Ag4Zn (space group C2/m); r²SCAN; a-axis lattice constant: 9.044 Å; lattice parameter b: 4.066 Å; lattice parameter c: 6.382 Å; density ρ: 9.917 g/cm³; mean nearest-neighbour distance: 2.838 Å; β (conventional cell): 134.8 degrees
Ni4RuSi10 (space group C2/m), Pt_Ni center (site 2 of 2), 1/12 substitution; SevenNet-0 (machine-learned potential) (remark: doubtful: the cells may differ in a second way, such as a distortion that only some of them made, so their differences needn't come from the stated change); substitution energy: -0.40 eV
zinc-blende GaN (space group F-43m), Se substituting for Ga, 1 in 16; HSE; calculated maximum gap around the Fermi energy: 1.363 eV; calculated energy gap between occupied and unoccupied states: 1.363 eV; net spin magnetisation per cell: 1 μB; highest spin magnetic moment among all atomic sites: 0.438 μB [expt.: undoped GaN (cubic, F-43m): band gap = 3.3 eV]
Pb4S3Se (space group Cmmm); GGA-PBEsol; heat of formation: -0.55 eV/atom
AlClS (space group P3m1), two-dimensional (2D) nanosheet, 2L; HSE06+D3; calculated E_gap: 3.29 eV
GaPt4Si (space group P4/mmm), Zn_Ga center, 1/4 substitution; PET-OMAD-S (machine-learned potential); substitution energy: 0.71 eV
MgNiSc (space group P4/mmm), (1 1 0) facet, film thickness 9.0 Å; r²SCAN; electronic DOS in a window of about ±0.2 eV centered on the Fermi energy: 0.675 states/eV per atom
AgAsLa2 (space group Cmcm), (1 1 0) facet, film thickness 8.0 Å; r²SCAN; mean nearest-neighbour distance: 2.915 Å; slab thickness d between the centres of the outermost atoms: 6.505 Å; minimum interatomic distance: 2.777 Å
F6MnTi (space group Fm-3m); GGA-PBEsol; volume: 15.4 Å³/atom
AuPd3Sb8 (space group R-3); r²SCAN; electronic DOS in a window of about ±0.4 eV centered on the Fermi energy: 0.332 states/eV per atom
Ni2Sc5YZn4 (space group C2/m); MACE-MPA-0 (machine-learned potential); bulk modulus B: 74 GPa
NiPd3Se4 (space group P4_2/m), Bi_Pd center (site 1 of 2), 1/12 substitution; r²SCAN; a-axis lattice constant: 6.872 Å; lattice parameter c: 6.815 Å; avg. dopant–NN distance (4 neighbors): 2.840 Å; relative change in volume per atom: 3.714 %